Calculated properties

| formula | space group | system | theory | remark | result |
|---|---|---|---|---|---|
| NH adsorbed on Mo(111) | - | - | r²SCAN+rVV10//rev-vdW-DF2 | the same calculation in rev-vdW-DF2 missed its lab check | ΔE$_{form}$ (ref. NH$_{3}$(g) and H$_{2}$(g)) -0.93 eV |
| gaseous ScMe2(OH) | - | name: hydroxodimethylscandium | PBE0-D3(BJ)//ωB97X-D3(BJ) | not checked against measurements | IP_vert 8.50 eV; adiabatic ionization energy (AIE) 7.99 eV; vertical electron affinity 0.36 eV; adiabatic electron affinity 0.57 eV; vertical detachment energy (VDE) of the anion 0.78 eV |
| amorphous SiO$_{2}$ surface with an OH density of 4.1 nm⁻² | - | reaction O-H* + MoO2Cl2 → O-MoO2Cl* + HCl at a full inhibitor layer of acetic acid (bound by AcOH + OH* → C2H3O2* + H2O; 3.4 per nm²), 1.45 nm² supercell | r²SCAN+rVV10 | one patch of a glass that a learned potential made; the slab has a lower form | d(H–Cl) of the reacting pair at the TS 1.42 Å; d(Mo–O) of the reacting pair at the TS 2.12 Å; d(O–H) of the reacting pair at the TS 1.41 Å; d(Mo–Cl) of the reacting pair at the TS 2.78 Å |
| amorphous oxide with a metal composition of In:Ga:Zn = 2:2:1 | - | H atom (neighbours Zn at 2.03 Å (which has 4 O), Zn at 2.06 Å (4 O); nearest O at 2.22 and 2.51 Å) with the most spin in its sphere at interstitial H (charge 0; as H on metal; nearest metals Zn at 2.0 Å, Zn at 2.1 Å, Ga at 2.8 Å, Zn at 2.9 Å and Ga at 3.0 Å) | r2SCAN | a learned potential made the glass; this form is never the stable one in HSE06 | Fermi contact term of the ¹H hyperfine interaction 1174 MHz; principal hyperfine parameter A$_{ii}$ of ¹H (smallest in magnitude) 1171 MHz; intermediate-magnitude principal value of the ¹H hyperfine tensor 1175 MHz; principal ¹H hyperfine coupling constant of greatest magnitude 1177 MHz |
| GaAl7N8 | Cm | interstitial Co, an ordered alloy, in the growth that favours it most, with chemical potentials relative to the elements of -0.12 eV for Co | r²SCAN with HSE06 band edges | a lower state may be missing; an unsure finite-size correction; not checked against measurements | formation energy (charge +3, Fermi level at VBM) 0.25 eV |
| CH$_{3}$CH$_{2}$CH$_{2}$(ads) → CH$_{3}$CH$_{2}$CH(ads) + H(ads) on the Ir(111) surface | - | - | optB88-vdW//rev-vdW-DF2 | the same calculation in rev-vdW-DF2 missed its lab check | E$_{TS}$ − E$_{IS}$, with the adsorbed reactant as initial state 0.39 eV |
| amorphous Al$_{2}$O$_{3}$ surface with an OH density of 7.2 nm⁻² | - | tetrakis(dimethylamido)hafnium adsorbed on a full inhibitor layer of aniline (bound by aniline + OH* → C6H6N* + H2O; 4.5 per nm²), 1.11 nm² supercell | rev-vdW-DF2//r²SCAN+rVV10 | not checked against measurements; one patch of a glass that a learned potential made; the slab has a lower form | molecular adsorption energy, E(surface + molecule) − E(surface) − E(molecule) -0.62 eV |
| the aqueous cleavage of the Si-N bond of Si(NH2)3-NH2 (a cluster model of silicon nitride) by HF | - | 3 further explicit waters, etchant at 1 mol/L, associative path | ωB97M-V/SMD//B3LYP-D4 | this method missed its lab check | G$_{rel}$ of the reactant complex (RC) at 25 °C, with the infinitely separated reactants set to zero -1.8 kJ/mol; ΔG‡(TS1) vs. separated reactants (Si–F formation, 25 °C) 5.6 kJ/mol; Gibbs energy of the addition intermediate at 25 °C measured from the isolated reactants -48.8 kJ/mol; ΔG‡(TS2) with respect to the separated reactants for Si–N bond scission at 25 °C -32.3 kJ/mol; Gibbs free energy of the product complex relative to the separated reactants at 25 °C -97.4 kJ/mol |
| amorphous oxide with a metal composition of In:Ga:Zn = 1:3:2 | - | O atom (neighbours Ga at 1.82 Å (which has 4 O), Ga at 1.87 Å (5 O), Zn at 2.01 Å (5 O); 3.31 Å from the defect) at an O vacancy (charge +2; the missing O was bonded to 1 In, 1 Ga and 1 Zn; nearest metals In at 2.4 Å, Zn at 2.4 Å, Ga at 3.2 Å, Ga at 3.3 Å and In at 3.4 Å) | LAK on r²SCAN geometries | such values missed their lab check; a learned potential made the glass; includes a lasting rearrangement of the glass | ¹⁷O quadrupolar coupling constant C_Q 5.30 MHz; EFG asymmetry parameter η 0.41 |
| Pd$_{2}$Tl intermetallic | Pnma, No. 62 | r²SCAN meta-GGA geometry, axes labelled c, a, b from longest to shortest | r2SCAN | - | ρ₀λ product along a (constant mean free path approximation) 30.8 ×10⁻¹⁶ Ω m²; ρ₀λ product along b (constant mean free path approximation) 12.5 ×10⁻¹⁶ Ω m²; ρ₀λ product along c (constant mean free path approximation) 10.6 ×10⁻¹⁶ Ω m²; ρ$_{0λ}$ from the directionally averaged conductivity in the constant-mean-free-path approximation 14.5 ×10⁻¹⁶ Ω m² |
| gas-phase EI fragmentation pathway BF(NH$_{2}$)$_{2}$ + e⁻ → [BF(NH$_{2}$)]⁺ + NH$_{2}$ + 2e⁻ | - | - | r²SCAN-D4//ωB97X-D3(BJ) | not checked against measurements | thermodynamic threshold (T = 0 K) 12.59 eV |
| m-HfO$_{2}$(001)/a-SiO$_{2}$ heterostructure | - | Hf atom (bonded to 7 O at 2.04 to 2.43 Å; 2.5 Å from the defect's centre; 0.7 Å into the monoclinic HfO2 from the interface) at interstitial H (charge +1; 0.4 Å into the amorphous SiO2 from the interface) in a stack | HSE06 ΔSCF | atoms' shifts narrowly missed their lab check; one small model of the interface; the frozen core made Hf's shifts 21% too large in test molecules | Hf 4f binding energy shift with respect to the same atom without the defect 0.76 eV |